DFT results

1. Mg1 N1 Sr1 in Cmcm, No. 63: r2SCAN+rVV10 states at the Fermi level per eV per atom of its element (Sr 4d) 0.55, states at the Fermi level per eV per atom of its element (N 2p) 0.078